First-principles data

crystal & symmetry & theory & remark & mixing energy relative to TiRh$_{3}$ and TiZn$_{3}$ in the Pm-3m structure [meV per atom] \\
\hline
Rh$_{2}$ZnTi & #123 & DFT-PBEsol & doubtful: the cell and its end members may not have kept one structure & -243.2 \\